crystal & symmetry & case & method & remark & result \\
\hline
In2Au4BiSb & Amm2 & -0.8% uniaxial strain along [010] & r²SCAN & - & density of states within about 0.4 eV of the Fermi level 0.369 states/eV per atom; uniaxial stress, positive in tension -0.346 GPa \\
NbMnPt4Al2 & P4/mmm & - & r²SCAN & not the ground state & density of states within about 0.4 eV of the Fermi level 0.607 states/eV per atom; largest spin moment on one atom 3.951 μB \\
NbCo2 & P6_3/mmc & -1% uniaxial strain along [0001] & AM05 & - & density of states within about 0.4 eV of the Fermi level 1.450 states/eV per atom; spin polarisation near the Fermi level -6.34 %; largest spin moment on one atom 0.649 μB \\
Cu6ZnO8 & Fm-3m & -1.5% uniaxial strain along [111] & rSCAN & - & density of states within about 0.4 eV of the Fermi level 0.458 states/eV per atom \\
Co5NiAl6 & Cmmm & - & r²SCAN & - & density of states within about 0.4 eV of the Fermi level 0.535 states/eV per atom \\
Hf4VSSe9 & P3m1 & - & rev-vdW-DF2 & - & density of states within about 0.4 eV of the Fermi level 0.277 states/eV per atom; spin polarisation near the Fermi level 59.81 %; largest spin moment on one atom 1.329 μB \\
Ru6Pd5Ni & Immm & - & PBEsol & - & density of states within about 0.4 eV of the Fermi level 1.416 states/eV per atom \\
Mo4Au3O12 & Im-3 & on the lattice of Mo4Cu3O12 & PBEsol & - & density of states within about 0.4 eV of the Fermi level 0.297 states/eV per atom \\